Computed values

[harmonic transition-state theory on r²SCAN+rVV10//rev-vdW-DF2] CH2CHCCH* → CHCHCCH* + H* on the Ni/Si-terminated NiSi(010) surface (lattice parameters b < a < c) (remark: the same calculation in rev-vdW-DF2 missed its lab check on barriers): log10 of the forward rate constant in s⁻¹ (200 °C) = 4.1, log10 of the forward rate constant in s⁻¹ (300 °C) = 5.7, log10 of the forward rate constant in s⁻¹ (400 °C) = 6.9, log10 of the backward rate constant in s⁻¹ (300 °C, per site at unit coverages) = 4.6, log10 of the reaction probability per collision from the gas (300 °C) = 0.0
[harmonic transition-state theory on r²SCAN+rVV10//rev-vdW-DF2] the reaction AlCpCl* → Al(Cp)* + Cl* on Al/Co-terminated CoAl(110) (remark: the same calculation in rev-vdW-DF2 missed its lab check on barriers; the slab's lower magnetic state isn't used): log10 of the forward rate constant in s⁻¹ (200 °C) = 2.7, log10 of the forward rate constant in s⁻¹ (300 °C) = 4.4, log10 of the forward rate constant in s⁻¹ (400 °C) = 5.6, log10 of the backward rate constant in s⁻¹ (300 °C, per site at unit coverages) = 7.3
[harmonic transition-state theory on RPBE//rev-vdW-DF2] reaction W((CH3)3CN)2* → W((CH3)3CN)* + (CH3)3CN* on Si-terminated tetragonal WSi2(112) (remark: a much lower path may exist): log10 of the forward rate constant in s⁻¹ (200 °C) = -3.0, log10 of the forward rate constant in s⁻¹ (300 °C) = -0.1, log10 of the forward rate constant in s⁻¹ (400 °C) = 1.9, log10 of the backward rate constant in s⁻¹ (300 °C, per site at unit coverages) = -2.5
[harmonic transition-state theory on r²SCAN+rVV10//rev-vdW-DF2] CCHCO* dissociation into CHC* and CO* on Ru(0001) (remark: the same calculation in rev-vdW-DF2 missed its lab check on barriers): log10 of the forward rate constant in s⁻¹ (200 °C) = 4.8, log10 of the forward rate constant in s⁻¹ (300 °C) = 6.4, log10 of the forward rate constant in s⁻¹ (400 °C) = 7.6, log10 of the backward rate constant in s⁻¹ (300 °C, per site at unit coverages) = -0.8
[harmonic transition-state theory on rev-vdW-DF2] CH3C(CH3)NH_ads → CH3C(CH3)N_ads + H_ads on silicon-terminated Mo3Si(110) (remark: this method missed its lab check on barriers): log10 of the forward rate constant in s⁻¹ (200 °C) = 4.3, log10 of the forward rate constant in s⁻¹ (300 °C) = 6.2, log10 of the forward rate constant in s⁻¹ (400 °C) = 7.6, log10 of the backward rate constant in s⁻¹ (300 °C, per site at unit coverages) = 3.7, log10 of the reaction probability per collision from the gas (300 °C) = -0.9
[harmonic transition-state theory on r²SCAN+rVV10//rev-vdW-DF2] dissociation step *CCCC → *CCC + *C on the Si-terminated (10-12) facet of TaSi2 (remark: the same calculation in rev-vdW-DF2 missed its lab check on barriers; the surface itself rearranges): log10 of the forward rate constant in s⁻¹ (200 °C) = -5.0, log10 of the forward rate constant in s⁻¹ (300 °C) = -1.8, log10 of the forward rate constant in s⁻¹ (400 °C) = 0.5
[harmonic transition-state theory on RPBE//rev-vdW-DF2] the reaction Ru(chd)(CO)* → Ru(CO)* + chd* on Al-terminated RuAl(100), chd: 1,3-cyclohexadiene (remark: only an estimate, as no saddle converged): log10 of the forward rate constant in s⁻¹ (200 °C) = -2.1, log10 of the forward rate constant in s⁻¹ (300 °C) = 0.8, log10 of the forward rate constant in s⁻¹ (400 °C) = 2.8, log10 of the backward rate constant in s⁻¹ (300 °C, per site at unit coverages) = 4.1
[harmonic transition-state theory on optB88-vdW//rev-vdW-DF2] the reaction CHCCHCHCCH* + O* → CHCCHCHCC* + OH* on Mo(111) (remark: the same calculation in rev-vdW-DF2 missed its lab check on barriers): log10 of the forward rate constant in s⁻¹ (200 °C, per site at unit coverages) = -0.1, log10 of the forward rate constant in s⁻¹ (300 °C, per site at unit coverages) = 2.2, log10 of the forward rate constant in s⁻¹ (400 °C, per site at unit coverages) = 3.9, log10 of the backward rate constant in s⁻¹ (300 °C, per site at unit coverages) = 4.8